{"compound": "TiN(111) capped by 1 ML O in the next-layer N positions, with one in three O bearing H", "system": "trichloro(cyclopentadienyl)hafnium adsorbed, 0.93 nm² cell", "method": "RPBE//r2SCAN+rVV10", "remark": "not checked against measurements", "molecular adsorption energy (negative if bound) [eV]": 0.07}